Simulation summary

[r2SCAN meta-GGA] a-InZnO (In:Zn = 1:3), O atom (bonded to 1 In and 3 Zn; 3.44 Å from the defect) at an O vacancy (charge 0; the missing O was bonded to 4 Zn; nearest metals Zn at 1.6 Å, Zn at 1.8 Å, Zn at 1.9 Å, Zn at 2.1 Å and Zn at 3.5 Å) (remark: not checked against measurements; a learned potential made the glass; with the core hole its sign may differ): O 1s BE shift (initial state only) vs. mean O BE of the defect-free film = 0.52 eV, O 1s binding energy shift without final-state effects, relative to the same atom in the absence of the defect = 0.11 eV
[HSE06 hybrid DFT] O_i defect in amorphous In-Zn oxide, cation ratio In:Zn = 5:1, at a site where it sits at charge 0 as a peroxide ion, one O bonded to In at 2.19, 2.20 and 2.64 Å, the other O to In at 2.13 and 2.29 Å, E_F at the CBM, referenced to ½O2 (remark: a learned potential made the glass; not checked against measurements, and a related check on crystals missed; one site in one model): E_form, charge state -2 = -0.33 eV